Calculated properties

crystal, symmetry, case, theory, "near-Fermi-level density of states (DOS, window half-width ≈ 0.2 eV) [states/eV per atom]"
CoMoRu, Amm2, (001) plane strained biaxially by +1%, LAK, 0.903